First-principles data

SevenNet-l3i5 (machine-learned potential) run on Y2NiSi2 (space group C2/m) finished: polycrystalline shear modulus in the Voigt-Reuss-Hill approximation = 46.54 GPa, Hill-averaged Young's modulus = 120.5 GPa, ν_VRH = 0.294, polycrystalline longitudinal sound velocity = 5.584 km/s, isotropic aggregate V_S = 3.015 km/s, Debye temperature derived from elastic moduli = 375.6 K
rMS-RPBEl run on VCrFeSi (space group F-43m), (1 1 0)-oriented surface, film 8.0 angstroms in thickness (remark: doubtful) finished: vacuum work function = 4.5 eV
r²SCAN run on Pd2Au2AgCu2 (space group C2/m), (0 0 1)-oriented surface, film 5.9 angstroms in thickness finished: computed bandgap = 0.0 eV
r²SCAN+D3(BJ) run on HfSnS2Te2 (space group P2/m) finished: unit-cell parameter a = 6.576 angstrom, cell parameter along the b axis = 3.771 angstrom, lattice constant c = 6.690 angstrom, crystal density = 6.208 g/cm3, mean NN distance = 2.660 angstrom, conventional unit cell angle β = 96.30 deg
HSEsol run on Cr3Si-type Nb3Rh finished: electronic DOS in a window of about ±0.4 eV centered on the Fermi energy = 0.556 states/eV per atom
PBEsol run on PbTi2O5 (space group Pmmn) finished: isotropic aggregate V_S = 2.474 km/s, Debye temperature derived from elastic moduli = 340.8 K
r²SCAN+rVV10 run on double perovskite Ba2YSbO6 (space group Fm-3m), Mo substituting for Sb, 1 in 4 (remark: doubtful: the run may have ended in a false, metastable or unconverged electronic or spin state) finished: computed largest eigenvalue gap in the neighborhood of the Fermi level = 2.754 eV, computed electronic gap between occupied and empty levels = 0.000 eV
r²SCAN+D4 run on Mg3In (space group P63/mmc), neutral Mg-on-In antisite, 24-atom cell, In-rich (remark: doubtful: it includes the strain energy of another functional's geometry) finished: defect formation energy = 0.7 eV
vdW-DF-C09 run on MgLaYAg (space group P4mm), (1 1 0)-oriented surface, film 7.9 angstroms in thickness finished: electronic DOS in a window of about ±0.2 eV centered on the Fermi energy = 1.211 states/eV per atom
LDA run on Co4Pt5Cu (space group P4/mmm) (remark: doubtful: it includes the strain energy of another functional's geometry) finished: formation energy per atom = 0.0 eV atom⁻¹
SevenNet-l3i5 (machine-learned potential) run on Ag2AuGaF6 (space group C2/m), neutral F vacancy (2-fold site), relative to the pure elements, supercell of 30 atoms finished: defect formation energy = 3.0 eV
HSE06 run on RhCu4Al5 (space group P4/m), (110) surface, 18.6 Å film finished: vacuum work function = 4.2 eV
PBEsol run on ScVO3 (space group R-3) finished: net magnetic moment μ = 0.4 μB/atom
HISS run on TaWO4 (space group Cm), atomically thin sheet, 1L finished: electronic DOS in a window of about ±0.2 eV centered on the Fermi energy = 0.125 states/eV per atom
r²SCAN run on HfZrMoRh (space group P4mm), neutral Mo vacancy, relative to the pure elements, supercell of 32 atoms finished: defect formation energy = 2.0 eV
PBEsol run on WRuCu2Al6 (space group Amm2) finished: lowest zone-center optical phonon frequency (negative if imaginary) = 80.27 cm^-1
PBEsol+DMFT run on BaFe2Si2 (space group I4/mmm), (1 0 1)-oriented surface, film 15.2 angstroms in thickness finished: computed bandgap = 0.0 eV
PBEsol run on CeCoSb2 (space group P4/nmm), (1 0 0)-oriented surface, film 6.5 angstroms in thickness finished: mean NN distance = 2.710 angstrom, film thickness measured between the outermost atomic centers = 4.419 angstrom, minimum distance between any two atoms = 2.438 angstrom
PET-OMat-S (machine-learned potential) run on HfTi2Mn8Zn (space group P3m1) finished: bulk modulus B = 172 GPa
MACE-MPA-0 (machine-learned potential) run on CsHgBrI2 (space group P21/m), (0 0 1)-oriented surface, film 8.2 angstroms in thickness finished: γ_surf = 0.0 J/m^2
PBEsol run on Ti6In2N (space group P4/mmm), Sn substituting for Ti (14-fold site), 4.17% Sn finished: electronic DOS in a window of about ±0.4 eV centered on the Fermi energy = 1.174 states/eV per atom
PBEsol run on NaAg4Cl5 (space group I4/mmm) finished: bulk modulus B = 49 GPa
LDA run on V2MoCr (space group Fm-3m), (110) surface, 12.6 Å film finished: vacuum work function = 4.9 eV
r²SCAN+SOC run on Ta2VMoC2 (space group P3m1) finished: electronic DOS in a window of about ±0.4 eV centered on the Fermi energy = 0.399 states/eV per atom